First-principles data

With RPBE on rescaled r²SCAN geometries, we obtain for a freestanding (110) thin film (t = 1.83 nm) of Al (Fm-3m) (13 atomic layers, 300 K, current along [001]) (remark: not checked against measurements) a ballistic conductance divided by width (Gb/W) of 29.9 G₀/nm, an area-specific ballistic conductance G_bal/A of 1.24 ×10¹⁵ S/m², a per-area ballistic conductance ratio (G/A)/(G/A)_bulk of 0.812 and a σ/σ_bulk (same constant τ) of 0.744.
With rev-vdW-DF2, we obtain for atomic O adsorbed on Ru(0001) precovered with 1.3 (Cp) per nm² (1.59 nm² cell) a Bader net charge Q_ads of -0.88 e, a ΔΦ (after minus before adsorption) of 0.03 eV and a largest harmonic frequency of the adsorbed species of 460 1/cm.